First-principles data

A15 Nb$_{3}$Rh
functional: MACE-MPA-0 (machine-learned potential)
formation energy from the elements: -0.3 eV per atom

Nb2VS6 (space group Cm)
functional: PBEsol
magnetic moment: 0.2 Bohr magnetons per atom

ordered CrTeBr$_{0.5}$I$_{0.5}$ (space group No. 25), isolated sheet, 2 layers thick
functional: HISS
remark: doubtful: this k-mesh is coarse for a metal
electron work function: 5.9 eV

Rh1 Ru5 (space group No. 12), (100)-oriented surface, slab thickness = 12.3 Å
functional: HSE06
calculated VBM–CBM gap: 0.0 eV

Co6 Ir1 Pt1 (space group No. 47)
functional: PBEsol
a: 2.588 Å
b-axis lattice constant: 5.197 Å
cell parameter along the c axis: 6.901 Å

Cu$_{2}$PtC$_{6}$N$_{8}$H$_{6}$ (space group No. 164), point defect V$_\text{H}$ (q = 0), 69-atom supercell
functional: r2SCAN+D3(BJ)
net spin magnetic moment per cell: 1 Bohr magnetons
largest on-site spin moment: 0.417 Bohr magnetons

rhombohedral perovskite BiAlO$_{3}$, point defect Cu$_\text{Bi}$, 1 out of 8
functional: HISS
calculated maximum bandgap in the neighbourhood of the Fermi energy: 2.337 eV
calculated E$_{LUMO}$ − E$_{HOMO}$: 1.623 eV
net spin magnetic moment per cell: 2 Bohr magnetons
largest on-site spin moment: 0.886 Bohr magnetons

H5 Ni1 Sr2 (space group No. 107), point defect V$_\text{Sr}$ (q = 0), 32-atom cell, chemical potentials of the pure elements
functional: PBEsol
energy of formation: 2.1 eV